Calculated properties

Within HISS, Ir_Si in α-quartz silicon dioxide (space group P3221) (net spin 0 μB at charge +1 and 1 μB at charge 0, in a metastable form at charge 0) (remark: such values missed their lab check) is found to have a spectral width of the emission at T = 0 K (e⁻ capture, initial q = +1) of 0.59 eV and a full width at half maximum of the emission band at 0 K for hole capture at charge 0 of 0.57 eV.

Within HISS, Cu_Si in 4H-silicon carbide (on the hexagonal site of Si, net spin 2 μB at charge +1 and 3 μB at charge 0) (remark: the spin is unsure; such values missed their lab check) is found to have a spectral width of the emission at T = 0 K (e⁻ capture, initial q = +1) of 0.32 eV.

Co_Ga in gallium(III) nitride (net spin 4 μB at charge 0 and 3 μB at charge -1) was studied in r²SCAN (remark: such values missed their lab check), where its spectral width of the emission at T = 0 K (e⁻ capture, initial q = 0) equals 0.40 eV and its full width at half maximum of the emission band at 0 K for hole capture at charge -1 equals 0.40 eV.

Mn_Hf in monoclinic hafnia (space group P21/c) (net spin 4 μB at charge -1 and 5 μB at charge -2) was studied in DD-r²SCAN (remark: such values missed their lab check), where its spectral width of the emission at T = 0 K (e⁻ capture, initial q = -1) equals 0.67 eV.

Os on Si's site in beta-Si3N4 (space group P63/m) (net spin 1 μB at charge +1 and 0 μB at charge 0) was studied in DD-r²SCAN (remark: such values missed their lab check), where its spectral width of the emission at T = 0 K (e⁻ capture, initial q = +1) equals 0.51 eV and its full width at half maximum of the emission band at 0 K for hole capture at charge 0 equals 0.49 eV.

B_i in zinc blende SiGe (an ordered alloy, net spin 1 μB at charge 0 and 0 μB at charge -1, in a metastable form at charge 0) was studied in HISS (remark: one charge is never the lowest (negative U); such values missed their lab check), where its spectral width of the emission at T = 0 K (e⁻ capture, initial q = 0) equals 0.15 eV and its full width at half maximum of the emission band at 0 K for hole capture at charge -1 equals 0.11 eV.

Within HISS, S_Si in silicon (net spin 0 μB at charge +2 and 1 μB at charge +1) (remark: such values missed their lab check) is found to have a spectral width of the emission at T = 0 K (e⁻ capture, initial q = +2) of 0.08 eV and a full width at half maximum of the emission band at 0 K for hole capture at charge +1 of 0.08 eV.

Within DD-r²SCAN, P_O in corundum (aluminum oxide) (net spin 1 μB at charge 0 and 0 μB at charge -1) (remark: such values missed their lab check) is found to have a spectral width of the emission at T = 0 K (e⁻ capture, initial q = 0) of 0.74 eV and a full width at half maximum of the emission band at 0 K for hole capture at charge -1 of 0.73 eV.

Within DD-r²SCAN, S_O in monoclinic zirconium dioxide (space group P21/c) (on the O site with 3 Zr neighbours at a mean 2.09 Å, net spin 0 μB at charge 0 and 1 μB at charge -1) (remark: the host also self-traps holes; such values missed their lab check) is found to have a full width at half maximum of the emission band at 0 K for hole capture at charge -1 of 0.53 eV.

Within HSE, a vacancy of O next to a vacancy of O in beta-Ga2O3 (space group C2/m) (on the O site with 3 Ga neighbours at a mean 1.91 Å and the O site with 3 Ga neighbours at a mean 1.87 Å, net spin 0 μB at charge +2 and 1 μB at charge +1) (remark: one charge is never the lowest (negative U); the host also self-traps holes; such values missed their lab check) is found to have a full width at half maximum of the emission band at 0 K for hole capture at charge +1 of 0.47 eV.